compound; case; theory; remark; result
Ge–O bond cleavage in Ge(OH)2F-OGe(OH)3 (a cluster model of GeO2) by HCl in aqueous solution; 1 M pre-complexed etchant, +3 explicit H2O, associative route; ωB97M-V/SMD//B3LYP-D4; this method missed its lab check; "E_elec(RC) rel. to isolated reactants -61.6 kJ/mol; Eel(TS1, Ge-Cl formation) − Eel(separated reactants) -57.2 kJ/mol; electronic energy of INT1 (adduct) relative to the isolated reactants -73.7 kJ/mol; electronic energy of TS2 (H transfer) relative to the separated reactants -57.0 kJ/mol; electronic energy of the second intermediate (adduct) relative to the isolated reactants -64.9 kJ/mol; relative electronic energy of TS3 (Ge-O scission, separated reactants set to zero) -46.1 kJ/mol"
Si-N cleavage reaction in silicon nitride wet etching by aqueous OH⁻ (model cluster SiF3-NHSi(OH)3); extra explicit waters: 3, etchant: 1 M, mechanism: associative; ωB97M-V/SMD//B3LYP-D4; this method missed its lab check; "E_elec(RC) rel. to isolated reactants -99.2 kJ/mol; relative electronic energy of TS1 (Si–O formation and H transfer, separated reactants set to zero) -80.7 kJ/mol; electronic energy of INT1 (adduct) relative to the isolated reactants -167.8 kJ/mol; electronic energy of TS2 (Si–O bond formation) relative to separated reactants -120.2 kJ/mol; electronic energy of the second intermediate (adduct) relative to the isolated reactants -124.0 kJ/mol; third transition-state electronic energy for 2 hydrogen transfers, referenced to infinitely separated reactants -105.1 kJ/mol"
the aqueous cleavage of the Si-N bond of Si(OH)3-N(SiH3)2 (a cluster model of silicon nitride) by HF with HCl; 3 further explicit waters, etchant at 1 mol/L, its parts already together, associative path; ωB97M-V/SMD//B3LYP-D4; this method missed its lab check; "E_elec(RC) rel. to isolated reactants -49.4 kJ/mol; relative electronic energy of TS1 (Si–F formation and H transfer, separated reactants set to zero) -23.1 kJ/mol; electronic energy of INT (adduct) relative to infinitely separated reactants -89.9 kJ/mol; electronic energy of the second saddle point (Si-N breaking) relative to the separated-reactant asymptote -84.4 kJ/mol; electronic energy of the post-reaction complex with respect to the separated reactants -113.8 kJ/mol"
aqueous cleavage of the Sb-O bond of Sb(OH)2-OSb(OH)2 (a cluster model of the native oxide of a III-V compound of Sb) by acid hydrolysis with H3O⁺; extra explicit waters: 3, etchant: 1 M, mechanism: associative; ωB97M-V/SMD//B3LYP-D4; "this method missed its lab check; probably too high, as the hydronium must stay beside the bond"; "E_elec(RC) rel. to isolated reactants -53.4 kJ/mol; Eel(TS1, Sb-O formation) − Eel(separated reactants) -50.7 kJ/mol; electronic energy of INT1 (adduct) relative to the isolated reactants -57.1 kJ/mol; electronic energy of TS2 (H transfer) relative to the separated reactants -38.6 kJ/mol; electronic energy of the second intermediate (adduct) relative to the isolated reactants -57.0 kJ/mol; ΔEel of the H-transfer transition state TS3 vs. separated reactants -45.8 kJ/mol"